DFT results

* Rb4CdP2 (R-3m): DFT-PBEsol hole mass (harmonic mean over directions) 1.872 m_e, shear modulus (Hill average) 7.36 GPa, Young's modulus (Hill average) 19.09 GPa, elastic constant C11 27.25 GPa, elastic constant C12 10.11 GPa, elastic constant C13 7.56 GPa
* ordered Mo0.75W0.25O3 (Cm): vdW-DF-C09 (remark: doubtful) hole mass (harmonic mean over directions) 1.696 m_e